Calculated properties

AuAgCuIn intermetallic (P3m1), (112̄0) surface plane, 7.5 Å film; SOGGA; density of states within about 0.2 eV of the Fermi level 0.359 states/eV per atom